Calculated properties

Within optPBE-vdW, Be₅CdTe₆ (P31m) is found to have an enthalpy of formation of -0.38 eV per atom.
NaClF₂ (R-3m) was studied in r²SCAN, where its volumetric mass density equals 2.388 g/cm³, its mean nearest-neighbour distance equals 1.997 angstrom, its cell parameter a equals 3.684 angstrom, its lattice constant c equals 17.12 angstrom and its average distance from the Na site to its 6 nearest neighbors equals 2.337 angstrom.
Within r2SCAN+rVV10, TiGe₂O₆ (P-31m) is found to have a hole effective mass (harmonic mean over directions) of 1.055 m_0.
Within HISS, In2SbS (P4/mmm) is found to have a volume of 24.8 Å^3/atom.
Within r²SCAN, CuPt-ordered InAlP₂ (R3m) (under 2 GPa) is found to have a cell parameter a of 3.985 angstrom, a lattice constant c of 19.57 angstrom, a volumetric mass density of 3.771 g/cm³, a mean nearest-neighbour distance of 2.392 angstrom, a minimum distance from P to its nearest neighbors of 2.337 angstrom and a maximum distance from P to its first-shell neighbors of 2.536 angstrom.
Ti₃Se₂S₄ (C2/m) was studied in LDA, where its theoretical energy band gap equals 0.00 eV.
Ba₃La₃AlGa₂Si₃ (C2) (cell parameters taken from Ca₃La₃AlGa₂Si₃) was studied in PBEsol, where its min. optical phonon freq. at Γ (imag. as negative) equals 51.14 cm⁻¹.
Cs₂SnBr₂Cl₂I₂ (Fmmm) was studied in LDA, where its electron effective mass m* equals 0.26 m_0.